First-principles data

Calculations on CeLi₃S₆Zr₂ in C2/m with r²SCAN yield a net magnetic moment of 0.00 μB/atom.

With r²SCAN+U, we obtain for CoHgO₆Pu in P3̄1c a net magnetic moment of 0.00 μB/atom.